First-principles data

[r2SCAN with HSE06 band edges] TaVO5 [P21/c], Si on V's site, site 4e at 0.15 0.74 0.56, in the growth that favours it most (remark: further charges may be stable): formation energy with Fermi level at valence band top (charge 0) = 1.81 eV, formation energy with Fermi level at valence band top (charge -1) = 2.77 eV
[r2SCAN + spin-orbit coupling] CoNi2Al3 [P4/mmm]: orbital moments (spins along c, Co) = 0.022 μB, orbital moments (spins along a, Co) = 0.030 μB